First-principles data

compound	theory	remark	200 °C forward rate constant, log10(k/s⁻¹)	300 °C forward rate constant, log10(k/s⁻¹)	400 °C forward rate constant, log10(k/s⁻¹)	log10 kb (s⁻¹ per site, unit coverages) at 300 °C
C–H bond scission of adsorbed CH to C* and H* on Mo(110)	harmonic transition-state theory on r2SCAN+rVV10//rev-vdW-DF2	the same calculation in rev-vdW-DF2 missed its lab check on barriers	1.5	3.5	4.9	2.7
Ru(101̄5)-mediated cleavage of adsorbed cyclo[CH(O)CHCHCHCH] into surface-bound C5H5 and O fragments	harmonic transition-state theory on RPBE//rev-vdW-DF2	-	8.7	9.4	9.9	-3.8